Simulation summary

SrCo$_4$O$_8$ in R$\bar{3}$m, No. 166 was studied in HSE06 hybrid DFT (remark: the magnetic order is undecided), where its total magnetic moment per atom equals 0.15 μB per atom.